Computed values

amorphous In-Ga-O with In:Ga = 1:5, O atom (of a hydroxyl; neighbours Ga at 1.88 Å (which has 4 O), In at 2.14 Å (6 O); H at 0.973 Å; 0.97 Å from the defect) at interstitial H (charge +1; as a hydroxyl; nearest metals Ga at 2.4 Å, Ga at 2.6 Å, In at 2.7 Å, Ga at 2.9 Å and Ga at 3.6 Å), spectral broadening 1 eV, measured ZnO peak used as the energy calibration standard by r²SCAN with half a core hole (remark: such values missed their lab check; a learned potential made the glass) -> O K-edge absorption onset at a cross section of 0.25 Mb 534.37 eV, spectral centroid E_c of the oxygen K-edge absorption in the range 528 to 548 eV 540.28 eV, X-ray absorption peak energy E_p (O K edge, 1st of 3 peaks) 537.2 eV, energy of the 2nd of 3 maxima in the oxygen K-edge X-ray absorption spectrum 539.5 eV, O K-edge absorption peak energy (3rd of 3 peaks) 543.8 eV
amorphous mixed oxide of indium, gallium and zinc in the atomic proportions 1:4:1, O atom (neighbours Ga at 1.89 Å (which has 4 O), Ga at 1.93 Å (4 O), Ga at 1.93 Å (4 O)), quenched sample no. 1, free of defects, convolved with a 1 eV broadening function, energies calibrated on the observed peak of ZnO by r²SCAN with half a core hole (remark: such values missed their lab check; a learned potential made the glass) -> O K-edge absorption onset at a cross section of 0.25 Mb 533.03 eV, spectral centroid E_c of the oxygen K-edge absorption in the range 528 to 548 eV 538.81 eV, X-ray absorption peak energy E_p (O K edge, 1st of 2 peaks) 536.2 eV, energy of the 2nd of 2 maxima in the oxygen K-edge X-ray absorption spectrum 537.8 eV
amorphous In-Ga-Zn oxide (In:Ga:Zn = 1:1:2), O atom (neighbours Zn at 1.97 Å (which has 4 O), Zn at 2.07 Å (5 O), In at 2.13 Å (6 O), In at 2.29 Å (6 O)), defect-free, quenched sample 8, 1 eV broadening, energy scale calibrated to ZnO's measured peak by r²SCAN with a full core hole (remark: such values missed their lab check; a learned potential made the glass) -> O K-edge absorption onset at a cross section of 0.25 Mb 531.78 eV, spectral centroid E_c of the oxygen K-edge absorption in the range 528 to 548 eV 538.28 eV, X-ray absorption peak energy E_p (O K edge, 1st of 3 peaks) 533.4 eV, energy of the 2nd of 3 maxima in the oxygen K-edge X-ray absorption spectrum 537.4 eV, O K-edge absorption peak energy (3rd of 3 peaks) 546.3 eV
a-InGaZnO4 (cooling rate 270 K/ps), O atom (of a hydroxyl; neighbours Zn at 2.09 Å (which has 4 O), In at 2.28 Å (6 O), In at 2.52 Å (6 O); H at 0.977 Å; 0.98 Å from the defect) at interstitial H (charge +1; as a hydroxyl; nearest metals Zn at 2.4 Å, Zn at 2.6 Å, In at 2.7 Å, Ga at 3.0 Å and In at 3.0 Å), spectral broadening 1 eV, measured ZnO peak used as the energy calibration standard by r²SCAN with a full core hole (remark: such values missed their lab check; a learned potential made the glass; includes a lasting rearrangement of the glass) -> O K-edge absorption onset at a cross section of 0.25 Mb 532.71 eV, spectral centroid E_c of the oxygen K-edge absorption in the range 528 to 548 eV 538.98 eV, X-ray absorption peak energy E_p (O K edge, 1st of 3 peaks) 535.9 eV, energy of the 2nd of 3 maxima in the oxygen K-edge X-ray absorption spectrum 539.0 eV, O K-edge absorption peak energy (3rd of 3 peaks) 544.8 eV
amorphous Ga-Zn-O with Ga:Zn = 1:5, O atom (neighbours Zn at 1.89 Å (which has 4 O), Zn at 1.96 Å (4 O), Zn at 1.99 Å (4 O), Zn at 2.00 Å (4 O)), quenched sample no. 1, free of defects, convolved with a 1 eV broadening function, energies calibrated on the observed peak of ZnO by r²SCAN with a full core hole (remark: such values missed their lab check; a learned potential made the glass) -> O K-edge absorption onset at a cross section of 0.25 Mb 532.48 eV, spectral centroid E_c of the oxygen K-edge absorption in the range 528 to 548 eV 538.69 eV, X-ray absorption peak energy E_p (O K edge, 1st of 2 peaks) 534.5 eV, energy of the 2nd of 2 maxima in the oxygen K-edge X-ray absorption spectrum 543.5 eV
amorphous In-Ga-Zn oxide (In:Ga:Zn = 1:3:6), O atom (neighbours Zn at 1.97 Å (which has 4 O), Zn at 1.97 Å (4 O), In at 2.20 Å (6 O), In at 2.37 Å (6 O)), defect-free, quenched sample 6, 1 eV broadening, energy scale calibrated to ZnO's measured peak by r²SCAN with a full core hole (remark: such values missed their lab check; a learned potential made the glass) -> O K-edge absorption onset at a cross section of 0.25 Mb 531.94 eV, spectral centroid E_c of the oxygen K-edge absorption in the range 528 to 548 eV 538.11 eV, X-ray absorption peak energy E_p (O K edge, 1st of 2 peaks) 533.5 eV, energy of the 2nd of 2 maxima in the oxygen K-edge X-ray absorption spectrum 537.5 eV
amorphous In-Zn oxide (In:Zn = 5:1), O atom (of a hydroxyl; neighbours In at 2.17 Å (which has 6 O), In at 2.25 Å (6 O), In at 2.25 Å (5 O); H at 0.987 Å; 0.99 Å from the defect) at interstitial H (charge +1; as a hydroxyl; nearest metals In at 2.6 Å, In at 2.7 Å, In at 2.7 Å, In at 2.8 Å and In at 2.8 Å), 1 eV broadening, energy scale calibrated to ZnO's measured peak by LAK with a full core hole on r²SCAN geometries (remark: such values missed their lab check; a learned potential made the glass) -> O K-edge absorption onset at a cross section of 0.25 Mb 533.85 eV, spectral centroid E_c of the oxygen K-edge absorption in the range 528 to 548 eV 539.25 eV, X-ray absorption peak energy E_p (O K edge, 1st of 2 peaks) 537.2 eV, energy of the 2nd of 2 maxima in the oxygen K-edge X-ray absorption spectrum 538.7 eV
amorphous Ga-Zn-O with Ga:Zn = 1:1, O atom (neighbours Ga at 1.81 Å (which has 4 O), Ga at 1.83 Å (4 O), Zn at 2.04 Å (4 O); 2.28 Å from the defect) at an O vacancy (charge +2; the missing O was bonded to 1 Ga and 3 Zn; nearest metals Zn at 2.0 Å, Zn at 2.3 Å, Zn at 2.5 Å, Ga at 3.2 Å and Ga at 3.2 Å), spectral broadening 1 eV, measured ZnO peak used as the energy calibration standard by LAK with a full core hole on r²SCAN geometries (remark: such values missed their lab check; a learned potential made the glass; includes a lasting rearrangement of the glass) -> O K-edge absorption onset at a cross section of 0.25 Mb 532.08 eV, spectral centroid E_c of the oxygen K-edge absorption in the range 528 to 548 eV 538.88 eV, X-ray absorption peak energy E_p (O K edge, 1st of 5 peaks) 533.5 eV, energy of the 2nd of 5 maxima in the oxygen K-edge X-ray absorption spectrum 536.1 eV, O K-edge absorption peak energy (3rd of 5 peaks) 538.4 eV, O K-edge XAS peak position (4th of 5 peaks) 540.8 eV
amorphous In-Zn oxide (In:Zn = 1:3), O atom (of those within 4 Å) whose 1s level changes most at an O vacancy (charge 0) by r²SCAN with a full core hole (remark: such values missed their lab check; a learned potential made the glass; most sites may ionize in a larger cell; some sites aren't minima in HSE06; some sites include a lasting rearrangement of the glass) -> average O K-edge NEXAFS onset energy (11 sites each bonded to 1 In and 3 Zn, 0.25 Mb cross-section criterion, 1 eV broadening, aligned using the experimental ZnO peak) 531.52 eV, mean O K-edge absorption onset over the 7 sites bonded to 4 Zn (cross-section threshold 0.25 Mb, 1 eV broadening, calibrated to the measured ZnO peak) 531.90 eV, center of gravity of the O K-edge absorption from 528 to 548 eV (mean of 27 sites, 1 eV broadening, energy scale calibrated to the measured ZnO peak) 538.50 eV, O K-edge absorption centroid (528–548 eV, 1 eV broadening, calibrated to the measured ZnO peak, minimum over 27 sites) 537.89 eV, O K-edge XANES centroid energy (max. of 27 sites, range 528–548 eV, broadening 1 eV, calibrated to the expt. ZnO peak) 539.06 eV, 1σ spread of the O K-edge absorption centroid over 27 sites 0.30 eV
amorphous Ga-Zn-O with Ga:Zn = 5:1, O atom (neighbours Zn at 1.89 Å (which has 3 O), Ga at 1.91 Å (5 O), Ga at 1.94 Å (6 O)), quenched sample no. 6, free of defects, convolved with a 1 eV broadening function, energies calibrated on the observed peak of ZnO by LAK with a full core hole on r²SCAN geometries (remark: such values missed their lab check; a learned potential made the glass) -> O K-edge absorption onset at a cross section of 0.25 Mb 532.02 eV, spectral centroid E_c of the oxygen K-edge absorption in the range 528 to 548 eV 538.83 eV, X-ray absorption peak energy E_p (O K edge, 1st of 4 peaks) 534.0 eV, energy of the 2nd of 4 maxima in the oxygen K-edge X-ray absorption spectrum 537.0 eV, O K-edge absorption peak energy (3rd of 4 peaks) 541.4 eV, O K-edge XAS peak position (4th of 4 peaks) 546.8 eV
amorphous In-Ga oxide (In:Ga = 2:1), O atom (neighbours Ga at 1.89 Å (which has 6 O), In at 2.23 Å (6 O), In at 2.26 Å (6 O), In at 2.28 Å (4 O); 3.51 Å from the defect) at an O vacancy (charge 0; the missing O was bonded to 2 In and 2 Ga; nearest metals In at 1.7 Å, Ga at 1.7 Å, In at 2.1 Å, Ga at 2.9 Å and Ga at 3.6 Å), 1 eV broadening, energy scale calibrated to ZnO's measured peak by r²SCAN with a full core hole (remark: such values missed their lab check; a learned potential made the glass; includes a lasting rearrangement of the glass) -> O K-edge absorption onset at a cross section of 0.25 Mb 531.77 eV, spectral centroid E_c of the oxygen K-edge absorption in the range 528 to 548 eV 538.42 eV, X-ray absorption peak energy E_p (O K edge, 1st of 3 peaks) 533.9 eV, energy of the 2nd of 3 maxima in the oxygen K-edge X-ray absorption spectrum 537.8 eV, O K-edge absorption peak energy (3rd of 3 peaks) 539.6 eV
amorphous Ga-Zn oxide (Ga:Zn = 2:1), O atom (of a hydroxyl; neighbours Ga at 1.88 Å (which has 4 O), Zn at 2.02 Å (4 O); H at 0.980 Å; 0.98 Å from the defect) at interstitial H (charge +1; as a hydroxyl; nearest metals Ga at 2.4 Å, Zn at 2.4 Å, Ga at 2.6 Å, Ga at 3.1 Å and Ga at 3.3 Å), 1 eV broadening, energy scale calibrated to ZnO's measured peak by r²SCAN with a full core hole (remark: such values missed their lab check; a learned potential made the glass) -> O K-edge absorption onset at a cross section of 0.25 Mb 533.86 eV, spectral centroid E_c of the oxygen K-edge absorption in the range 528 to 548 eV 539.58 eV, X-ray absorption peak energy E_p (O K edge, 1st of 3 peaks) 535.5 eV, energy of the 2nd of 3 maxima in the oxygen K-edge X-ray absorption spectrum 537.7 eV, O K-edge absorption peak energy (3rd of 3 peaks) 540.2 eV